At the PET-OMat-S (machine-learned potential) level, Ba4Pd4Li3AgZn4 (space group R3m) shows an elastic stiffness constant C44 of 8.80 GPa, a largest normal-mode wavenumber at the simulation cell's Brillouin-zone center of 324.5 cm⁻¹, a formation energy referenced to the R3m phases of BaPdAgZn and BaPdLiZn of -0.579 meV per atom, a Poisson's ratio (Hill) of 0.338, a longitudinal wave speed cL in a polycrystal of 3.069 km/s and a vt (polycrystal) of 1.520 km/s.